Calculated properties

rev-vdW-DF2 run on SiF3 adsorbed on the F-precovered (9.6 nm⁻²), Si-terminated (112) surface of tetragonal WSi2, simulation cell of 1.24 nm² in the surface plane (remark: this method missed its lab check on clean surfaces; the surface itself rearranges; the layer rearranges into a higher form than its reference, and a lower one may exist; an adsorbed state may be short-lived; may include a further rebuilding of the surface) finished: reaction energy to form it from the gases HF, SiH4 and H2 = -3.57 eV, ΔΔE_ads vs. clean surface (positive = weaker binding) = 1.08 eV
r2SCAN run on Ni3Si [Pm-3m], L12-ordered, fully relaxed [100] tensile test (remark: run without spin, though a magnetic state lies lower at the highest stress; past the first instability in r2SCAN) finished: volume change at 20% tensile strain = 10.6 %, volume change at 22.5% tensile strain = 12.1 %, volume change at 25% tensile strain = 13.9 %, volume change at 27.5% tensile strain = 15.3 %, volume change at 30% tensile strain = 17.0 %, volume change at 32.5% tensile strain = 18.6 %
HSE06 run on 3C-SiC, substitutional silver impurity at the silicon site (Ag_Si), spin magnetic moments of 2 and 3 μB in charge states +1 and 0, respectively (remark: such values missed their lab check) finished: full width at half maximum of the emission band at 0 K for electron capture at charge +1 = 0.31 eV
r2SCAN run on interstitial O atom in the vicinity of the a-HfO2/a-InGa3Zn2O8 interface, d = 0.0 Å from interface 2 into the a-HfO2, bonded to 2 O (charge +2), bonded to 2 Hf, 1 In and 1 Zn (charge -2) (remark: one site in one model; includes a wider rearrangement of the stack; the defect moves or rebonds away from this site; not converged with the cell's size; the same calculation in HSE06 missed its lab check) finished: U_eff (q = -1) = -0.30 eV
r2SCAN+rVV10//rev-vdW-DF2 run on reaction Ru(Me-amd)2(CO)2* → Ru(Me-amd)2(CO)* + CO* on Ru(0001) precovered with 1.3 Me-amd per nm², 1.59 nm² cell, Me-amd: N,N'-dimethylacetamidinate (remark: the same calculation in rev-vdW-DF2 missed its lab check on clean surfaces' barriers; the search may have missed a lower arrangement of the layer; the clean surface was searched harder than the layer) finished: ΔΔE_TS (covered − clean, each vs. gas phase) = 0.47 eV
ωB97M-V/SMD//B3LYP-D4 run on Si–Ge bond cleavage in Si(OH)3-Ge(GeH3)3 (a cluster model of SiGe) by HF in aqueous solution, associative pathway, 3 additional explicit waters, etchant concentration 1 mol/L (remark: this method missed its lab check; ωB97M-V's barriers for Ge and SiGe are far above those from measured etch rates) finished: gas-phase electronic term ΔE‡_gas of the Gibbs energy of activation at 25 °C = 6.2 kJ/mol, contribution of implicit solvation to the free energy of activation at 25 °C = -21.2 kJ/mol, vibrational zero-point term in the activation Gibbs energy at T = 25 °C = 6.0 kJ/mol, thermal enthalpy part of the Gibbs energy barrier at 25 °C = -3.4 kJ/mol, contribution of the entropy of activation to ΔG‡ at 25 °C (−TΔS‡) = 60.7 kJ/mol
PBEsol run on hydroxylated monoclinic HfO2(-111), with 2.3 terminal OH and 2.3 bridging OH per nm², band of the O-H stretch of OH bonded to Hf (one mode per cell) at the reacting site before the step O-H* + Ru(EtCp)(dmpd) → O-Ru(EtCp)* + Hdmpd (dmpd = 2,4-dimethylpentadienyl), 1.3 nm² cell finished: average length of the bonds undergoing the stretching vibration = 0.972 Å
HSE06 ΔSCF on r2SCAN+rVV10 geometries run on α-cristobalite SiO2(101) with 2.4 OSiMe3 and 2.4 OH per nm², O atom (in a molecule with no bond to the surface; bonded to S; one of 2 alike) of intact adsorbed MeSO3H, coverage 0.61 per nm² (remark: its lab check passed, but had no case like this; one of several forms of this termination) finished: O 1s core-level binding energy (CLBE, from the surface's pre-adsorption vacuum level, aligned to one measured peak) = 537.24 eV, O 1s CLS relative to the substrate component = 0.01 eV